Calculated properties

According to HSE06 hybrid DFT, tetragonal MgZn4Se5 (I-4m2, no. 119) has a mean electron effective mass of 0.15 m_e.